When O4TiW (I4_1md) (+2.4% biaxial strain in the (001) plane, other dimensions held) is calculated with r2SCAN (remark: doubtful), the energy relative to the unstrained structure is 20.89 meV/atom.
We ran PET-OMAD-S (machine-learned potential) on ordered Mg0.25Zn0.75Pt (I4/mmm) (-1.2% biaxial strain in the (100) plane) and found that its energy relative to the unstrained structure is 2.975 meV/atom and its average in-plane stress (tensile positive) is -2.871 GPa.
When AgO5Se2 (C2/c) (-4.5% biaxial strain in the (001) plane) is calculated with optPBE-vdW, the energy relative to the unstrained structure is 10.89 meV/atom and the average in-plane stress (tensile positive) is -2.137 GPa.
When AgAuLa6O12 (C2/m) (-4.5% biaxial strain in the (001) plane) is calculated with MACE-MPA-0 (machine-learned potential), the energy relative to the unstrained structure is 49.46 meV/atom and the average in-plane stress (tensile positive) is -11.32 GPa.